We ran PBEsol ΔSCF on r2SCAN+rVV10 geometries on an N atom (in C6H16MoN3; bonded to C and Mo) of the adsorbed product of the step O-Mo(NtBu)2(NMe2)* → O-Mo(NtBu)(NMe2)(NH)* + Me2C=CH2 (earlier: Mo(NtBu)2(NMe2)2 binds at O-H and loses NMe2 as HNMe2) on silanol-terminated SiO$_{2}$ (α-cristobalite, (101) face) with 4.9 single ≡Si–OH sites per nm² (coverage 0.61 per nm²) (remark: its lab check passed, but had no case like this; the product may have lower forms) and found that its core-level N 1s binding energy (from the vacuum level of the adsorbate-free surface, calibrated to one measured line) is 403.34 eV.
We ran r2SCAN ΔSCF on r2SCAN+rVV10 geometries on a surface N atom (bonded to 2 H and Si, and to Hf of the adsorbate; 0.1 Å above the adsorbate-free surface's top heavy atom; one of 3 alike) beside the adsorbed product of the step N-HfCl2(NH2)* + NH3 → N-HfCl(NH2)2* + HCl (earlier: HfCl4 binds at N-H and loses Cl as HCl, then NH3 replaces the grafted group's Cl with NH2, releasing HCl) on β-Si3N4(0001) with 6.0 NH2 and 6.0 NH per nm² (coverage 0.67 per nm²) (remark: its lab check passed, but had no case like this; the product may have lower forms) and found that its core-level N 1s binding energy (from the vacuum level of the adsorbate-free surface, calibrated to one measured line) is 402.10 eV, its core-level N 1s binding-energy shift (relative to the substrate's own line) is 1.68 eV, its initial-state part of the N 1s shift (relative to the substrate's own line) is 0.97 eV and its final-state (screening) part of the N 1s shift (relative to the substrate's own line) is 0.71 eV.